Task: estimate the PBE result for monoclinic lanthanum scandium oxide (LaScO3) (C2/m) (remark: doubtful: it includes the strain energy of another functional's geometry).
Answer: formation enthalpy -3.33 eV atom⁻¹

Task: estimate the MACE-MPA-0 (machine-learned potential) result for monoclinic ZrGeO4 (P21/c).
Answer: formation enthalpy -2.54 eV atom⁻¹

Task: estimate the rev-vdW-DF2 result for a freestanding sheet of orthorhombic GeTe (Ibam) (1 layer).
Answer: formation enthalpy 0.13 eV atom⁻¹

Task: estimate the SevenNet-l3i5 (machine-learned potential) result for triclinic Ge3CSi16 (P1).
Answer: formation enthalpy 0.07 eV atom⁻¹

Task: estimate the PET-OMAD-S (machine-learned potential) result for cubic GaP.
Answer: formation enthalpy -0.40 eV atom⁻¹
As measured, it has a formation enthalpy of -102.5 kJ/mol (zincblende, 300 K).

Task: estimate the MACE-MPA-0 (machine-learned potential) result for NbSbO5 (Cc).
Answer: formation enthalpy -2.08 eV atom⁻¹

Q: What does PBEsol give for monoclinic hafnium titanium niobium nitride (HfTi2NbN4) (C2/m)?
A: The formation enthalpy is -1.72 eV atom⁻¹.

Task: estimate the PBEsol result for tetragonal HfSiO4 (I41md).
Answer: formation enthalpy -2.98 eV atom⁻¹
Experiment gives HfSiO4 (hafnon (zircon structure), I41/amd) a formation enthalpy of -2050.6 kJ/mol (298 K, drop solution calorimetry).

Task: estimate the PBE result for MgCdZn2O4 (Pm).
Answer: formation enthalpy -1.62 eV atom⁻¹

Task: estimate the PET-OMat-S (machine-learned potential) result for hexagonal lead vanadium selenide (PbVSe3) (P63/mmc).
Answer: formation enthalpy -0.44 eV atom⁻¹

Q: What does SevenNet-0 (machine-learned potential) give for NbWSi4 (Cmmm)?
A: The formation enthalpy is -0.42 eV atom⁻¹.

Q: What does rSCAN give for nitratine (NaNO3) (remark: doubtful: it includes the strain energy of another functional's geometry)?
A: The formation enthalpy is -1.00 eV atom⁻¹.
Experiment gives NaNO3 (R-3c) a formation enthalpy of -466.68 kJ/mol (298 K).